TaWN2 (space group P3m1), (11-20) surface plane, 9.1 Å film by GGA-PBEsol → mean distance to the nearest neighbour 2.000 Å, distance between the film's outermost nuclei 8.041 Å, shortest distance between two atoms 1.902 Å
Ga2AlP3 (space group Cm), Se_P defect (next to 1 Al and 3 Ga), 1 in 15 by MACE-MPA-0 (machine-learned potential) → substitution energy -0.01 eV